First-principles data

Compound	Functional	Remark	Result
Cmce Ba5Sb4(001) on Fm-3m KCl(100)	r2SCAN+rVV10	-	work of separation 0.34 J/m^2; shortest interatomic distance across the interface 3.19 Å; interface dipole potential step ΔV 0.64 eV
trigonal SrZn₂As₂(0001)/chalcopyrite AgAlTe₂(110) interface	r2SCAN+rVV10 with HSE06 band edges	-	VBM of the film relative to the substrate 0.38 eV; CBM of the film relative to the substrate -0.50 eV
L12 HfIr₃(100) on a tetragonal Hg₂GeSe₄(001) substrate	r2SCAN+rVV10 with HSE06 band edges	this method failed a lab check: a barrier's change between two metals on one substrate	n-type barrier height 0.64 eV; p-type barrier height 0.48 eV
TaCr2 on ZnTe(001)	r2SCAN with HSE06 band edges	this method failed its lab check	n-type barrier height 1.33 eV; p-type barrier height 0.63 eV